Computed values

When a 2-atom cluster of indium on an α-cristobalite SiO₂(101) slab terminated with 4.9 single silanols nm⁻² (lowest flat-lying form) is calculated with r²SCAN+rVV10, the r_min(In-In) within the cluster is 2.97 Å, the distance to the nearest surface O atom is 2.57 Å, the cluster charge by Bader (QTAIM) partitioning is 0.16 e, the cluster net spin magnetic moment from Hirshfeld analysis is 1.6 μB and the adhesion energy of the cluster to the support, without cluster relaxation energy (positive = attractive) is 0.75 eV.
We ran r²SCAN+rVV10 on a 3-atom In cluster on graphene (lowest flat-lying form) and found that its r_min(In-In) within the cluster is 3.09 Å, its distance to the nearest surface C atom is 2.94 Å, its cluster charge by Bader (QTAIM) partitioning is 0.68 e, its cluster net spin magnetic moment from Hirshfeld analysis is 1.5 μB and its adhesion energy of the cluster to the support, without cluster relaxation energy (positive = attractive) is 0.68 eV.
When In_6/ZrN(100) (clean surface) (lowest heaped or upright form) is calculated with r²SCAN+rVV10 (remark: the program warned about an electronic state), the r_min(In-In) within the cluster is 2.90 Å, the distance to the nearest surface N atom is 2.39 Å, the cluster charge by Bader (QTAIM) partitioning is -0.95 e, the cluster net spin magnetic moment from Hirshfeld analysis is 0.0 μB and the adhesion energy of the cluster to the support, without cluster relaxation energy (positive = attractive) is 8.57 eV.
We ran r²SCAN+rVV10 on 3-atom indium cluster on the (110) surface of tungsten (lowest flat-lying form) and found that its r_min(In-In) within the cluster is 3.02 Å, its distance to the nearest surface W atom is 2.79 Å, its cluster charge by Bader (QTAIM) partitioning is 0.13 e, its cluster net spin magnetic moment from Hirshfeld analysis is 0.0 μB and its adhesion energy of the cluster to the support, without cluster relaxation energy (positive = attractive) is 7.41 eV.
We ran r²SCAN+rVV10 on a 3-atom In cluster on Ru(0001), with a full layer of H in fcc hollows (lowest heaped or upright form) and found that its r_min(In-In) within the cluster is 3.06 Å, its distance to the nearest surface H atom is 2.14 Å, its cluster charge by Bader (QTAIM) partitioning is 1.10 e, its cluster net spin magnetic moment from Hirshfeld analysis is 0.0 μB and its adhesion energy of the cluster to the support, without cluster relaxation energy (positive = attractive) is 4.01 eV.
When 5-atom indium cluster on the (110) surface of molybdenum (lowest flat-lying form) is calculated with r²SCAN+rVV10, the r_min(In-In) within the cluster is 2.93 Å, the distance to the nearest surface Mo atom is 2.78 Å, the cluster charge by Bader (QTAIM) partitioning is -0.13 e, the cluster net spin magnetic moment from Hirshfeld analysis is 0.0 μB and the adhesion energy of the cluster to the support, without cluster relaxation energy (positive = attractive) is 11.04 eV.
We ran r²SCAN+rVV10 on In3 cluster adsorbed on clean alpha-Al₂O₃(0001) (lowest heaped or upright form) (remark: the heaped form may be barely stable, or a saddle) and found that its r_min(In-In) within the cluster is 2.91 Å, its distance to the nearest surface O atom is 2.29 Å, its cluster charge by Bader (QTAIM) partitioning is 0.43 e, its cluster net spin magnetic moment from Hirshfeld analysis is 0.9 μB and its adhesion energy of the cluster to the support, without cluster relaxation energy (positive = attractive) is 2.05 eV.
When In_3/GaN(101̄0) (clean surface) (lowest flat-lying form) is calculated with r²SCAN+rVV10, the r_min(In-In) within the cluster is 2.89 Å, the distance to the nearest surface N atom is 2.27 Å, the cluster charge by Bader (QTAIM) partitioning is 1.16 e, the cluster net spin magnetic moment from Hirshfeld analysis is 0.5 μB and the adhesion energy of the cluster to the support, without cluster relaxation energy (positive = attractive) is 5.35 eV.